Simulation summary

## Hg<sub>2</sub>Te<sub>5</sub>Zn<sub>3</sub> (#160)
LDA results
enthalpy of formation: -0.29 eV atom⁻¹

## Br<sub>2</sub>CsIn (#15)
r²SCAN results
enthalpy of formation: -1.47 eV atom⁻¹

## CdHg<sub>4</sub>Mg<sub>2</sub>Se<sub>7</sub> (#160)
PET-OMat-S+D3(BJ) (machine-learned potential) results
enthalpy of formation: -0.51 eV atom⁻¹

## SrCoO6Cl (P312)
HSE results
enthalpy of formation: -0.73 eV atom⁻¹

## KLi2As (R3m)
HSE results
enthalpy of formation: -0.66 eV atom⁻¹

## H<sub>2</sub>TeZr (#160)
AM05 results
enthalpy of formation: -0.62 eV atom⁻¹

## Cl<sub>6</sub>IrLiRb<sub>2</sub> (#87)
HSE results
remark: doubtful
enthalpy of formation: -1.51 eV atom⁻¹

## Cd<sub>5</sub>S<sub>4</sub>Te (#156)
GGA-PBEsol results
enthalpy of formation: -0.56 eV atom⁻¹

## AgSb (Amm2)
GGA-PBEsol results
enthalpy of formation: 0.17 eV atom⁻¹

## AlCs<sub>2</sub>H<sub>5</sub> (#123)
HSE results
enthalpy of formation: -0.26 eV atom⁻¹

## AlCLuO (#166)
rSCAN results
remark: doubtful: it includes the strain energy of another functional's geometry
enthalpy of formation: -1.94 eV atom⁻¹

## NaScS2 (P-3m1)
RPA@r2SCAN results
enthalpy of formation: -2.07 eV atom⁻¹